DFT results

When Ca2LaInSeS3 (space group Pm, #6) is calculated with MS1 (remark: doubtful: the gap is so narrow that the bands may be inverted), the electron band mass is 0.61 m0.
We ran HSE06 hybrid DFT on Sr2OPo (space group P4/nmm, #129) and found that its electron band mass is 0.33 m0.
We ran DFT-LDA on NaCdPS4 (space group I-4, #82) and found that its electron band mass is 0.39 m0.
We ran r2SCAN+D4 on an atomically thin sheet of Bi2Se2Te (space group R3m, #160) (layer count 2) and found that its electron band mass is 0.12 m0.
When Sr2SeBr2 (space group R-3m, #166) is calculated with rVV10, the electron band mass is 0.64 m0.
When Cd5Hg3O8 (space group P1) is calculated with r2SCAN+D3(BJ), the electron band mass is 1.41 m0.
When CsRbTe3 (space group Cmc2_1, #36) is calculated with MS2, the electron band mass is 0.40 m0.
We ran DFT (PBEsol) on Ag6AsPS6 (space group R3, #146) and found that its electron band mass is 0.45 m0.
When an atomically thin sheet of ZrSHCl (space group R3m, #160) (layer count 2) is calculated with rev-vdW-DF2, the electron band mass is 2.67 m0.
When ordered Hf0.5Ti0.5S2 (space group C2/m, #12) is calculated with r2SCAN+D3(BJ) (remark: doubtful), the electron band mass is 0.58 m0.
When HfSn2SiO8 (space group Immm, #71) is calculated with DFT-LDA, the electron band mass is 0.31 m0.
When Ba5CaAs6 (space group Amm2, #38) is calculated with r2SCAN meta-GGA, the electron band mass is 0.29 m0.
Experimentally, Si3N4 (amorphous) has an electron mass of 0.5 m_e (film, approximate value). When γ-Si3N4 (space group Fd-3m, #227) is calculated with SOGGA, the electron band mass is 0.38 m0.
When an atomically thin sheet of HfSnS4 (space group C2/c, #15) (1-layer slab) is calculated with WC, the electron band mass is 0.47 m0.
When TeAsCl (space group P3m1, #156) is calculated with rVV10, the electron band mass is 0.20 m0.
We ran r2SCAN meta-GGA on ZrMnIrGe (space group F-43m, #216) (remark: doubtful) and found that its electron band mass is 2.10 m0.
When SnGeS2Se2 (space group Cm) is calculated with r2SCAN+SOC (remark: doubtful: differences from other cells or methods may come from unequal k-meshes, smearings or other settings), the electron band mass is 0.41 m0.
When AsSeCl (space group C2/m, #12) is calculated with EV93, the electron band mass is 0.70 m0.
When an atomically thin sheet of ordered In0.5Ga0.5S0.75Se0.25 is calculated with PBEsol+D3, the electron band mass is 0.20 m0.
We ran TM on In2SSe2 (space group C2/m) and found that its electron band mass is 0.15 m0.
We ran vdW-DF-C09 on an atomically thin sheet of Bi2PoSe2 (space group R3m, #160) (layer count 2) and found that its electron band mass is 0.07 m0.
When B5P2AsSb2 (space group Imm2, #44) is calculated with r2SCAN meta-GGA, the electron band mass is 0.38 m0.
When Al2Ga6TeS5Se2 (space group Cm) is calculated with r2SCAN+D3(BJ) (remark: doubtful), the electron band mass is 0.50 m0.
When YClBr2 (space group C2/m, #12) is calculated with HLE17 (remark: doubtful), the electron band mass is 2.09 m0.